With r2SCAN meta-GGA, we obtain for a (11-1) slab of B4C in #8 (remark: may be polar) a surface energy of 3.52 J/m².